[DFT (PBEsol)] TiCrSiN [R3m]: unit cell dimension a = 2.901 Å, c-axis length = 18.70 Å, crystallographic density Dx = 5.188 g/cm³, average nearest-neighbour interatomic distance = 2.124 Å, shortest Cr–neighbor distance in the first coordination shell = 1.933 Å, longest Cr–neighbour distance in the first coordination sphere = 1.933 Å
[PBE+D3(BJ)] MoWS2Te2 [P3m1], biaxial ε∥ = +1.5%, (0001) plane: unit cell dimension a = 3.369 Å, c-axis length = 12.73 Å, crystallographic density Dx = 7.951 g/cm³, average nearest-neighbour interatomic distance = 2.529 Å, shortest Te–neighbor distance in the first coordination shell = 2.719 Å, longest Te–neighbour distance in the first coordination sphere = 2.725 Å
[DFT (PBEsol)] In5P4Sb [R3m], -2% biaxial strain in the (0001) plane: unit cell dimension a = 4.157 Å, c-axis length = 52.87 Å, crystallographic density Dx = 5.162 g/cm³, average nearest-neighbour interatomic distance = 2.557 Å, shortest P–neighbor distance in the first coordination shell = 2.522 Å, longest P–neighbour distance in the first coordination sphere = 2.551 Å
[PBE+D3(BJ)] Ga2TeSe [P-3m1], -1.2% strain applied along the [0001] axis: unit cell dimension a = 3.939 Å, c-axis length = 16.07 Å, crystallographic density Dx = 5.323 g/cm³, average nearest-neighbour interatomic distance = 2.514 Å, shortest Se–neighbor distance in the first coordination shell = 2.527 Å, longest Se–neighbour distance in the first coordination sphere = 2.527 Å